alpha-quartz silicon(IV) oxide, S–Zr complex (S_O–Zr_Si) / HSE / net spin moment at charge +1: 1 Bohr magnetons / net spin moment at charge 0: 0 Bohr magnetons / net spin moment at charge -1: 1 Bohr magnetons
Co5NiS8 [F-43m, #216], (110) facet, terminated by half a plane of S, with half a plane of Co, half a plane of S and NiCo3S4 beneath / r²SCAN / atom-projected moment m of the Ni atoms closest to the surface: 0.40 Bohr magnetons / atom-projected moment m of the Co atoms closest to the surface: 0.17 Bohr magnetons